DFT results

| compound | symmetry | theory | remark | E_form [eV atom⁻¹] |
|---|---|---|---|---|
| HfMoSi2 | Pmm2 | SCAN | - | -0.30 |
| orthorhombic C1 N1 Zr2 | Fmmm | DFT (LDA) | doubtful: it includes the strain energy of another functional's geometry | -1.61 |
| trigonal ordered CdSe0.5Te0.5 | P3m1 | DFT-PBEsol | - | -0.45 |
| Pt4GeSi3 | R3m | PET-OMat-S (machine-learned potential) | - | -0.47 |
| AuGaSeTe | R3m | BLYP | - | -0.23 |
| tetragonal Ag4 Hf1 S4 | I-42m | DFT-PBE | - | -0.53 |
| trigonal Al1 Ga1 In1 N3 | P3m1 | optB88-vdW | - | -0.80 |
| CsGeClI2 | Pmmm | PET-OMAD-S (machine-learned potential) | - | -1.07 |